Computed values

formula, symmetry, theory, result
Th5GeS4, Immm, r2SCAN, K0 114 GPa
Sc7NbMo12O48, P1, r2SCAN, heat of formation -2.6 eV per atom